Simulation summary

ZrMnAu6 (C2/m)
functional: r2SCAN
electrons per atom (filled shells, Zr 4d): 3.1
band centre from the Fermi level (filled shells, Zr 4d): -3.09 eV
electrons per atom (filled shells, Mn 3d): 5.4
band centre from the Fermi level (filled shells, Mn 3d): -3.64 eV
electrons per atom (filled shells, Au 5d): 9.7
band centre from the Fermi level (filled shells, Au 5d): -4.87 eV

Yb2SnNbO6 (C2/m, no. 12)
functional: r2SCAN
plasma frequency: 0.29 eV
rms Fermi velocity: 0.17 ×10⁵ m/s
resistivity times mean free path: 107 ×10⁻¹⁶ Ω m²
lowest plasma frequency: 0.18 eV
highest plasma frequency: 0.37 eV
resistivity times mean free path along best axis: 66.6 ×10⁻¹⁶ Ω m²

C12H32Cl2CuN4O8 (P-1, no. 2)
functional: HSE06
computed band gap: 3.45 eV

Ti5AuIn2 (I4/mmm, no. 139)
functional: r2SCAN
magnetic moment: 0.00 μB per atom

YNiSn (Pnma, no. 62)
functional: r2SCAN
interband ε2 (3 eV): 11
interband ε2 (5 eV): 8.4

IrAg2Sn8 (P-1, no. 2)
functional: r2SCAN
states at the Fermi level: 0.40 per eV per atom

MnRh2IrS8 (P2/m, no. 10)
functional: r2SCAN
electrons per atom (filled shells, Mn 3d): 5.8
band centre from the Fermi level (filled shells, Mn 3d): -2.33 eV
electrons per atom (filled shells, Rh 4d): 7.9
band centre from the Fermi level (filled shells, Rh 4d): -3.94 eV
electrons per atom (filled shells, Ir 5d): 7.5
band centre from the Fermi level (filled shells, Ir 5d): -4.44 eV

RbNF6 (R-3, no. 148)
functional: r2SCAN
volume: 13.5 Å³ per atom

YMnCuSi2 (I-4m2, no. 119)
functional: r2SCAN
site moments (Y): 0.05 μB
site moments (Mn): 3.28 μB
site moments (Cu): 0.04 μB
site moments (Si): -0.05 μB

Ba2B2O5 (barium pyroborate) (P21/c, no. 14)
functional: r2SCAN
formation energy: -2.97 eV per atom

Pd9PtIn2 (P4/mmm)
functional: r2SCAN
volume: 15.6 Å³ per atom

La2Ni4GaAs3 (P-4m2, no. 115)
functional: HSE06
computed band gap: 0.00 eV